At the MACE-MPA-0 (machine-learned potential) level, Ta(Nb) in full-Heusler NbFe2Al (1/8 substitution) shows a substitution energy of -0.19 eV.